amorphous SiO2 with 4.1 OH per 100 Å² of surface, reaction O-H* + SiH3Cl → O-SiH2Cl* + H2, 1.45 nm² surface unit cell, gas-phase pressure of 10 Pa by transition-state theory on r²SCAN+rVV10 (remark: this method missed its lab check on sticking probabilities; one patch of a glass that a learned potential made; the slab has a lower form; with estimated vibrations) → log10 of the prefactor of the reaction from the adsorbed state in s⁻¹ (250 °C) 11.6, log10 of the rate constant of the reaction from the adsorbed state in s⁻¹ (250 °C) 0.7
clean (110) facet of W, reaction MoCl5 → MoCl4* + Cl* at a full inhibitor layer of acetylacetone (enol) (bound by Hacac → C5H7O2* + ½ H2; 2.7 per nm²), 1.48 nm² surface unit cell, gas-phase pressure of 10 Pa by transition-state theory on r²SCAN+rVV10 (remark: not checked against measurements; an unconfirmed saddle; other bonds change too; the inhibitors move aside, over an unknown barrier; with estimated vibrations) → log10 of the prefactor of the reaction from the adsorbed state in s⁻¹ (400 °C) 13.2, log10 of the rate constant of the reaction from the adsorbed state in s⁻¹ (400 °C) 9.1
clean (0001) facet of Ru, reaction Ru(chd)(CO)3 → Ru(chd)(CO)3* (between the inhibitors; Ru(chd)(CO)3 = tricarbonyl(1,3-cyclohexadiene)ruthenium) at a full inhibitor layer of ethanol (bound by EtOH → C2H5O* + ½ H2; 5.7 per nm²), less one molecule per cell,, 1.57 nm² surface unit cell, gas-phase pressure of 10 Pa by transition-state theory on r²SCAN+rVV10 (remark: not checked against measurements; from a constrained structure, not a true saddle; the top may be a constrained point on the way into the layer; with estimated vibrations) → log10 of the prefactor of the reaction from the adsorbed state in s⁻¹ (250 °C) 10.6, log10 of the rate constant of the reaction from the adsorbed state in s⁻¹ (250 °C) 3.2
clean (110) facet of Mo, reaction Ru(EtCp)2 → C14H17Ru* + H* (by C-H scission; Ru(EtCp)2 = bis(ethylcyclopentadienyl)ruthenium) at a full inhibitor layer of butylphosphonic acid (bound by BuPO3H2 → PC4H10O3* + ½ H2; 5.9 per nm²), 1.54 nm² surface unit cell, gas-phase pressure of 10 Pa by transition-state theory on r²SCAN+rVV10 (remark: not checked against measurements; a surface atom is drawn up, over an unknown barrier; an inhibitor lifts off the surface, over an unknown barrier; from a constrained structure, not a true saddle; includes a rearrangement of the surface; its electronic state is in doubt; the inhibitors move aside, over an unknown barrier; with estimated vibrations) → log10 of the prefactor of the reaction from the adsorbed state in s⁻¹ (250 °C) 12.9, log10 of the rate constant of the reaction from the adsorbed state in s⁻¹ (250 °C) -75.0
a-Si3N4 with 4.3 NH2/nm² and 4.3 NH/nm², reaction [C4H7O2]* + MoCl5 → Cl* + [C4H7O2]MoCl4 at a full inhibitor layer of butanoic acid (bound by nPrCOOH + NH2* → C4H7O2* + NH3; 4.3 per nm²), 1.16 nm² surface unit cell, gas-phase pressure of 10 Pa by transition-state theory on r²SCAN+rVV10 (remark: not checked against measurements; a structure isn't fully relaxed; from a constrained structure, not a true saddle; its edge-sharing tetrahedra may be unusually reactive; its electronic state is in doubt; one patch of a glass that a learned potential made; other bonds change too; the slab has a lower form; with estimated vibrations) → log10 of the prefactor of the reaction from the adsorbed state in s⁻¹ (400 °C) 10.7, log10 of the rate constant of the reaction from the adsorbed state in s⁻¹ (400 °C) -21.1
clean (111) facet of Cu, reaction [C5H4N]* + HfI4 → I* + [C5H4N]HfI3* at a full inhibitor layer of pyridine (bound by pyridine → C5H4N* + ½ H2; 4.7 per nm²), 1.48 nm² surface unit cell, gas-phase pressure of 10 Pa by transition-state theory on r²SCAN+rVV10 (remark: not checked against measurements; a higher saddle may lie on the way; from a constrained structure, not a true saddle; with estimated vibrations) → log10 of the prefactor of the reaction from the adsorbed state in s⁻¹ (250 °C) 12.7, log10 of the rate constant of the reaction from the adsorbed state in s⁻¹ (250 °C) -10.5
amorphous HfO2 with 6.7 OH per 100 Å² of surface, reaction [I]* + HfCp(NMe2)3 → NMe2* + [I]Hf(C5H5)(NMe2)2 (HfCp(NMe2)3 = (cyclopentadienyl)tris(dimethylamido)hafnium) at a full inhibitor layer of iodoethane (bound by EtI → C2H5* + I*; 1.7 per nm²), 1.19 nm² surface unit cell, gas-phase pressure of 10 Pa by transition-state theory on r²SCAN+rVV10 (remark: not checked against measurements; from a constrained structure, not a true saddle; one patch of a glass that a learned potential made; with estimated vibrations) → log10 of the prefactor of the reaction from the adsorbed state in s⁻¹ (250 °C) 8.1, log10 of the rate constant of the reaction from the adsorbed state in s⁻¹ (250 °C) -3.2
amorphous Al2O3 with 7.2 OH per 100 Å² of surface, reaction [C4H12NSi]* + Mo(cht)(CO)3 → [C4H12NSi]Mo(cht)(CO)2* + CO (Mo(cht)(CO)3 = tricarbonyl(cycloheptatriene)molybdenum) at a full inhibitor layer of bis(dimethylamino)dimethylsilane (bound by SiMe2(NMe2)2 + H* → SiC4H12N* + C2H7N; 1.8 per nm²), less one molecule per cell,, 1.11 nm² surface unit cell, gas-phase pressure of 10 Pa by transition-state theory on r²SCAN+rVV10 (remark: not checked against measurements; from a constrained structure, not a true saddle; one patch of a glass that a learned potential made; the constraint may raise the top; the slab has a lower form; with estimated vibrations) → log10 of the prefactor of the reaction from the adsorbed state in s⁻¹ (250 °C) 13.1, log10 of the rate constant of the reaction from the adsorbed state in s⁻¹ (250 °C) -4.9
pristine TiN(100), reaction Ru(chd)(CO)3 → C9H7O3Ru* + H* (by C-H scission, on the surface's metal atoms; Ru(chd)(CO)3 = tricarbonyl(1,3-cyclohexadiene)ruthenium) at a full inhibitor layer of butanethiol (bound by BuSH → C4H9S* + ½ H2; 5.6 per nm²), less one molecule per cell,, 1.78 nm² surface unit cell, gas-phase pressure of 10 Pa by transition-state theory on r²SCAN+rVV10 (remark: not checked against measurements; from a constrained structure, not a true saddle; the reference layer relaxed to a lower form; with estimated vibrations) → log10 of the prefactor of the reaction from the adsorbed state in s⁻¹ (250 °C) 12.3, log10 of the rate constant of the reaction from the adsorbed state in s⁻¹ (250 °C) -16.8